Simulation summary

Calculations on a freestanding (100)-oriented ZrO2 thin film 6 cation layers thick, cut from the ferroelectric orthorhombic Pca2_1 phase (c is the polar axis, 3 O exchanged for 2 N, 1× per 26 Å² on each surface) with r2SCAN+rVV10 (remark: not checked against measurements) yield a mean bond length of N bound to 4 cations (inside the film) of 2.04 Å and a mean Bader charge of N bound to 4 cations (inside the film) of -1.60 e.